calcium lanthanum nitride (Ca2La3N4) (No. 12); optB86b-vdW; formation energy -1.27 eV atom⁻¹